First-principles data

A neutral Ag vacancy defect (Vac_Ag) in MgY2Ag (space group Fm-3m, No. 225) (32-atom supercell) was studied in HSE06, where its electronic density of states near the Fermi level (within about 0.4 eV) equals 0.768 states/eV per atom.
A neutral Se vacancy (site 5 of 6) in Ga8TeSe6S (space group P3m1) (48-atom cell, from the pure elements) was studied in PET-OMAD-S+D3(BJ) (machine-learned potential), where its formation enthalpy equals 2.66 eV.
A (001)-oriented slab of NiGaO3 (t_film ≈ 9 Å, surface ∥ parent {0001}_hex, Sc replacing the outermost Ga) was studied in SCAN+rVV10, where its net magnetization equals 0.20 μ_B/atom.
Within MS0, Nb2Mo6CN7 (space group P3m1) is found to have an electronic density of states near the Fermi level (within about 0.4 eV) of 0.300 states/eV per atom.
A Ga substitutional on B (Ga_B) (site 3 of 3) in Hf2B3 (space group Cmcm, No. 63) (substitution level 1/30) was studied in r2SCAN, where its cell parameter a equals 3.499 angstrom, its lattice parameter b equals 20.23 angstrom, its lattice constant c equals 3.191 angstrom, its mean dopant-site bond length (CN = 2) equals 2.086 angstrom and its relative change in mean atomic volume equals 1.920 %.
The (110) surface of Ti3RhZn2 (space group P4mm) (8.8 Å film) was studied in HSE06, where its calculated energy gap equals 0.00 eV.
VHf2Se4S2 (space group C2/m, No. 12) was studied in r2SCAN+rVV10, where its spin polarization near EF equals 70.51 %, its largest atomic spin magnetic moment equals 1.371 μB and its excess enthalpy over a mechanical mixture of P-31m VHf2Se6 and P-31m VHf2S6 equals 1.192 meV per atom.
A neutral N interstitial (N_i) in AgZn5Ga4 (space group R-3m, No. 166) (40-atom supercell) was studied in BEEF-vdW, where its electronic density of states near the Fermi level (within about 0.4 eV) equals 0.295 states/eV per atom.
LaFCl2 (space group Cmcm, No. 63) was studied in r2SCAN (remark: doubtful), where its electron effective mass equals 9.21 m_e.
Within MACE-MPA-0 (machine-learned potential), a neutral I vacancy (site 1 of 2) in CsAuI4O12 (space group C2) (36-atom cell, from the pure elements) is found to have a formation enthalpy of 3.18 eV.
Within PET-OMAD-S (machine-learned potential), the (10-10) Sc4RuCu2Ga surface (space group R-3m, No. 166) (film 3.9 angstroms in thickness) is found to have a surface energy of 1.53 J/m^2.
RhAl6Ge2 (space group P31m, No. 157) was studied in r2SCAN, where its electronic density of states near the Fermi level (within about 0.4 eV) equals 0.205 states/eV per atom.